First-principles data

* ScInF4 in P-1, Ga substituting for Sc, 1 in 6: DFT (LDA) (remark: doubtful: it includes the strain energy of another functional's geometry) substitution energy 5.38 eV